Computed values

[r2SCAN with spin–orbit coupling] orthorhombic CuPtAsS2 [Cmc21], free holes (remark: The undoped crystal's own electrons and holes change the coefficient by 10 μV/K or more up to 10²⁰ per cm³ at 300 K, up to 10²⁰ at 600 K and up to 10²¹ at 900 K, and the second set's often at heavier doping and lower temperature too. Those values, of which some even have their sign reversed, hang on the overlap, and on giving electrons and holes the same relaxation time. r2SCAN can close a real gap. HSE06 gives these bands a gap of 0.43 eV): absolute Seebeck coefficient S(T = 900 K) at doping level N = 1e+18 cm⁻³ = -42 μV/K, absolute Seebeck coefficient S(T = 900 K) at doping level N = 1e+19 cm⁻³ = -38 μV/K, absolute Seebeck coefficient S(T = 900 K) at doping level N = 1e+20 cm⁻³ = -4 μV/K, absolute Seebeck coefficient S(T = 900 K) at doping level N = 1e+21 cm⁻³ = 102 μV/K